Q: What does r2SCAN meta-GGA give for YLa3Se6 (space group Ia-3, No. 206)?
A: The net moment is 0.00 μB/atom.

Q: What does DFT (PBEsol) give for La12Ru36Si23C (space group P-6m2)?
A: The net moment is 0.00 μB/atom.

Task: estimate the r2SCAN meta-GGA result for TiSr3O5 (space group P4/ncc, No. 130).
Answer: net moment 0.00 μB/atom

Q: What does r2SCAN meta-GGA give for Zn3Pt12Y (space group Im-3m, No. 229)?
A: The net moment is 0.00 μB/atom.

Task: estimate the r2SCAN meta-GGA result for ordered Zr0.5Ti0.5Ge0.5Si1.5 (space group Pmma, No. 51).
Answer: net moment 0.00 μB/atom

Task: estimate the r2SCAN meta-GGA result for ZnIrSc (space group Cmcm, No. 63).
Answer: net moment 0.00 μB/atom

Q: What does r2SCAN+U+rVV10 give for NiMoO4 (space group P2/c)?
A: The net moment is 0.00 μB/atom.

Q: What does r2SCAN+rVV10 give for RbNa2InP2O8 (space group P-3, No. 147)?
A: The net moment is 0.00 μB/atom.

Task: estimate the r2SCAN+rVV10 result for AlGa3In2As6 (space group Pc, No. 7).
Answer: net moment 0.00 μB/atom

Q: What does r2SCAN meta-GGA give for Ta4Zr3Ba8O24 (space group Cmmm, No. 65)?
A: The net moment is 0.00 μB/atom.

Q: What does r2SCAN meta-GGA give for FeB3 (space group C2/m) (remark: the magnetic order is undecided)?
A: The net moment is 0.00 μB/atom.

Q: What does r2SCAN meta-GGA give for Ga2In2Ti7B8 (space group P-3m1, No. 164)?
A: The net moment is 0.00 μB/atom.